Simulation summary

rhombohedral Mo₂Ta₅ [R3̄m, no. 166] | PET-OMat-S (machine-learned potential) (remark: without LO-TO splitting) | top zone-centre optical mode: 210 cm^-1
triclinic C₈H₈O₂Te₂ [P1̄, no. 2], biaxially strained by -0.5% in the (001) plane | rVV10 | atomic volume: 11.4 Å³ per atom
orthorhombic SnCr [P2₁2₁2₁, no. 19] | r²SCAN | enthalpy of formation: 0.19 eV per atom
cubic Co₅Zr [F4̄3m, no. 216] | SevenNet-l3i5 (machine-learned potential) (remark: without LO-TO splitting) | top zone-centre optical mode: 376 cm^-1
tetragonal PdMoTiTa [P4mm, no. 99], +1.5% [100]/[001] shear strain | HSE | calculated electronic band gap: 0.00 eV
orthorhombic CuAuO [Cmcm, no. 63] | HSE | calculated minimum direct energy gap: 1.955 eV
tetragonal CuNpPO [P4/nmm, no. 129], uniaxial strain ∥ [001]: +2.4% | r²SCAN | magnetization M: 0.79 Bohr magnetons per atom
tetragonal Ga₂InZn₃Rh₈Ti₂ [I4/mmm, no. 139] | GGA-PBEsol | power reflection coefficient at 589 nm: 55.35 % | n(589 nm): 4.301 | k at 589 nm: 3.229 | n(193 nm): 1.551 | k at 193 nm: 1.777
cubic GaAu₂Mg [Fm3̄m, no. 225] | LDA | single-crystal elastic constant C44: 38.26 GPa | VRH Poisson's ratio: 0.449
cubic ordered Sr₀.₇₅Ca₀.₂₅O [Pm3̄m, no. 221] | PBEsol+U | bulk modulus K: 98 GPa
tetragonal Al₄CoSc₂Ge₂ [I4/mmm, no. 139], biaxially strained by -2.4% in the (100) plane | r²SCAN+SOC | density of states N(E) averaged over approximately EF ± 0.2 eV: 0.243 states/eV per atom
trigonal AlNiTlF₆ [P312, no. 149], biaxially strained by +2.4% in the (0001) plane | MACE-MPA-0 (machine-learned potential) | strain-induced change in total energy: 6.413 meV/atom | mean in-plane stress (negative in compression): 2.609 GPa
face-centered cubic platinum | GGA-PBEsol | crystallographic density Dx: 21.57 g/cc | mean nearest-neighbor separation: 2.769 Å | cell length a: 3.917 Å | avg. NN distance at the Pt site (12 neighbors): 2.769 Å; vs expt.: density = 21.45 g/cm³ (native platinum), a = 3.924 Å (fcc)
trigonal ordered SbGaS₀.₅Se₂.₅ [P3̄m1, no. 164] | BEEF-vdW | min. optical phonon freq. at Γ (imag. as negative): -126.2 cm^-1
HfSn3O8 [C2/m] | PET-OMat-S (machine-learned potential) | atomic volume: 12.7 Å³ per atom
CsNaOsO4 [I-4], -1% uniaxial strain along [001] | HSE | average transverse strain: 0.315 %